crystal & system & method & volume per cation site (at the transition state) [Å³] & calculated band gap (at the transition state) [eV] \\
\hline
polar orthorhombic (Pca21) HfO2 with La on 6.25% of the cation sites and compensating vacancies on 1.56% of the O sites & (111) film at -3% biaxial strain, one quasi-random Hf30La2O63 cell, uniform polarization reversal with the polar and spacer layers swapping roles & r2SCAN+rVV10 & 33.19 & 4.05 \\